Computed values

4H-SiC in P63mc, N on C's site next to N on C's site, in its lowest form at each charge / HSE (remark: the pair may not be bound; a charge isn't stable at this strain; not checked against measurements) / transition level above the valence band top at a hydrostatic volume change of +1.5% (+2/+1) 2.782 eV / transition level above the valence band top at +2% biaxial strain in the (001) plane (+2/+1) 2.597 eV / transition level above the valence band top at +1% strain under uniaxial stress along [100] in the most favourable orientation (+2/+1) 2.708 eV